[r2SCAN] hexagonal WC in P-6m2, #187, interstitial B (Bᵢ) diffusion, path involves C kick-out, forming B_C (remark: not checked against measurements; a lower path may have been missed): migration energy Em within the (001) plane excluding ZPE = 4.54 eV, (001) in-plane migration barrier with zero-point correction = 4.50 eV
[RPBE on rescaled r2SCAN geometries] tetragonal Nb₄N₃ in I4/mmm, #139, interstitial H (Hᵢ) diffusion (remark: not checked against measurements; a lower path may have been missed): migration energy Em within the (001) plane excluding ZPE = 3.18 eV, activation energy for migration in the (001) plane including r2SCAN zero-point energy = 3.30 eV
[RPBE on rescaled r2SCAN geometries] TiAlN2 in I41/amd, I migration by the interstitial mechanism, at rest I takes a site of N and pushes that atom out (remark: not checked against measurements; the small cell strains the interstitial, raising its energy; the small cell strains the saddle, raising its energy; a lower path may have been missed; reaching this path from the most stable site may cost more; by separate channels that join only at a higher energy): migration energy Em within the (001) plane excluding ZPE = 3.56 eV, activation energy for migration in the (001) plane including r2SCAN zero-point energy = 3.55 eV
[PBEsol on rescaled r2SCAN geometries] tetragonal WSi₂ in I4/mmm, #139, interstitial C (Cᵢ) diffusion (remark: not checked against measurements): migration energy Em within the (001) plane excluding ZPE = 0.95 eV, activation energy for migration in the (001) plane including r2SCAN zero-point energy = 0.92 eV
[r2SCAN+rVV10 on rescaled r2SCAN geometries] hexagonal VSi₂ in P6₂22, #180, interstitial C (Cᵢ) diffusion (remark: not checked against measurements; reaching this path from the most stable site may cost more; by separate channels that join only at a higher energy): migration energy Em within the (001) plane excluding ZPE = 1.19 eV, activation energy for migration in the (001) plane including r2SCAN zero-point energy = 1.18 eV
[r2SCAN+rVV10 on rescaled r2SCAN geometries] hexagonal TaSi₂ in P6₂22, #180, interstitial N (Nᵢ) diffusion (remark: not checked against measurements; a lower path may have been missed): migration energy Em within the (001) plane excluding ZPE = 0.95 eV, activation energy for migration in the (001) plane including r2SCAN zero-point energy = 0.92 eV
[r2SCAN+rVV10 on rescaled r2SCAN geometries] Ru in P63/mmc, S migration by the interstitial mechanism (remark: not checked against measurements; the small cell strains the interstitial, raising its energy; the small cell strains the saddle, raising its energy): migration energy Em within the (001) plane excluding ZPE = 0.92 eV, activation energy for migration in the (001) plane including r2SCAN zero-point energy = 0.90 eV
[r2SCAN+rVV10 on rescaled r2SCAN geometries] Ti2AlC in P63/mmc, F migration by the interstitial mechanism (remark: not checked against measurements): migration energy Em within the (001) plane excluding ZPE = 0.98 eV, activation energy for migration in the (001) plane including r2SCAN zero-point energy = 0.98 eV